Mo adatom on pseudomorphic 2 ML Ti/Ta(110) by transition-state theory on r²SCAN+rVV10 with PBEsol's prefactor (remark: not checked against measurements; the added element's arrangement is assumed) → adatom hop rate per path along the easy diffusion direction at 25 °C 1.3e+10 s⁻¹, adatom hop rate per path along the easy diffusion direction at 100 °C 4.1e+10 s⁻¹, adatom hop rate per path along the easy diffusion direction at 250 °C 1.6e+11 s⁻¹
a single Ge adatom on Rh(110) by transition-state theory on r²SCAN+rVV10 with PBEsol's prefactor (remark: this method missed its lab check on barriers; the slab's magnetism may be an artefact) → adatom hop rate per path along the easy diffusion direction at 25 °C 1.5e+07 s⁻¹, adatom hop rate per path along the easy diffusion direction at 100 °C 1.6e+08 s⁻¹, adatom hop rate per path along the easy diffusion direction at 250 °C 2.3e+09 s⁻¹, adatom hop rate per path along the easy diffusion direction at 400 °C 1e+10 s⁻¹